- Fe2Pt2Ni5 (space group C2/m): HSE (remark: doubtful: it includes the strain energy of another functional's geometry) formation energy per atom -0.23 eV per atom